rhombohedral copper indium diselenide (CuInSe2) (R3m, No. 160); PET-OMat-S (machine-learned potential); lowest optical phonon at the zone centre (negative if imaginary) 36.20 cm⁻¹
rhombohedral strontium orthotellurate (Sr3TeO6) (R-3, No. 148); GGA-PBEsol; lowest optical phonon at the zone centre (negative if imaginary) 92.51 cm⁻¹
ZnSiO3 (Pnma); GGA-PBEsol; lowest optical phonon at the zone centre (negative if imaginary) 140.2 cm⁻¹
Al2AsSb (R3m), +2.25% shear strain between [1-100] and [0001]; GGA-PBE; lowest optical phonon at the zone centre (negative if imaginary) 59.50 cm⁻¹
Cu3Au-type TaIr3, +0.75% biaxial strain parallel to (001); GGA-PBEsol; lowest optical phonon at the zone centre (negative if imaginary) 123.9 cm⁻¹
hexagonal Al9 Cr1 Mn1 Zn1 (P-6m2, No. 187); SevenNet-0 (machine-learned potential); lowest optical phonon at the zone centre (negative if imaginary) -44.65 cm⁻¹
trigonal B1 In1 N4 Sc2 (P3m1, No. 156); PET-OMAD-S (machine-learned potential); lowest optical phonon at the zone centre (negative if imaginary) -311.6 cm⁻¹
orthorhombic Ag2 Sc2 Se3 Te1 (Fmm2, No. 42); r²SCAN; lowest optical phonon at the zone centre (negative if imaginary) 25.78 cm⁻¹
hcp Cu (P63/mmc); GGA-PBEsol; lowest optical phonon at the zone centre (negative if imaginary) 112.0 cm⁻¹
Ga4TeSe2S (P3m1), -4.5% biaxial strain in the (0001) plane, other dimensions held; PBE+D3(BJ); lowest optical phonon at the zone centre (negative if imaginary) 25.61 cm⁻¹
Ge1 S1 Se1, freestanding sheet, biaxially strained in plane by +3%; GGA-PBE; lowest optical phonon at the zone centre (negative if imaginary) 125.9 cm⁻¹
L12 PtNi3, 8 GPa; MEAM (force field); lowest optical phonon at the zone centre (negative if imaginary) 171.0 cm⁻¹
gray antimony (Sb), -1% biaxial strain parallel to (0001); MACE-MPA-0 (machine-learned potential); lowest optical phonon at the zone centre (negative if imaginary) 127.5 cm⁻¹
TiSnS4, sheet, on the lattice of ZrSnS4; MACE-MPA-0 (machine-learned potential); lowest optical phonon at the zone centre (negative if imaginary) -149.2 cm⁻¹
CdZnO2 (P-4m2), +2.4% biaxial strain in the (001) plane, other dimensions held; GGA-PBEsol; lowest optical phonon at the zone centre (negative if imaginary) 101.4 cm⁻¹
hexagonal Br2 P1 Pb2 Rb1 (P-6m2, No. 187), +1% biaxial strain parallel to (0001); GGA-PBE; lowest optical phonon at the zone centre (negative if imaginary) 28.17 cm⁻¹
cubic PbTiO3 (Pm-3m), at 16 GPa; GGA-PBE; lowest optical phonon at the zone centre (negative if imaginary) -98.31 cm⁻¹
Ruddlesden–Popper Li2SrTa2O7 (I4/mmm, No. 139); SevenNet-l3i5 (machine-learned potential); lowest optical phonon at the zone centre (negative if imaginary) 68.10 cm⁻¹
cubic In2 Li1 Rh1 (Fm-3m, No. 225); PET-MAD-S 1.6 (machine-learned potential); lowest optical phonon at the zone centre (negative if imaginary) 138.4 cm⁻¹
silicon-III, +1.5% biaxial strain parallel to (001); DFT-LDA; lowest optical phonon at the zone centre (negative if imaginary) 161.2 cm⁻¹
trigonal Ge5 Si1 (P-3m1, No. 164), -3% biaxial strain parallel to (0001); GGA-PBEsol; lowest optical phonon at the zone centre (negative if imaginary) 37.75 cm⁻¹
2H-tin(IV) sulfide, +2.25% [11-20]/[0001] shear strain; PBE+D3(BJ); lowest optical phonon at the zone centre (negative if imaginary) 198.9 cm⁻¹
CdHg5S6 (P1); SevenNet-0 (machine-learned potential); lowest optical phonon at the zone centre (negative if imaginary) 21.66 cm⁻¹
tetragonal C1 Hf1 N1 Nb1 (P4/mmm, No. 123); PET-OMat-S (machine-learned potential); lowest optical phonon at the zone centre (negative if imaginary) 171.0 cm⁻¹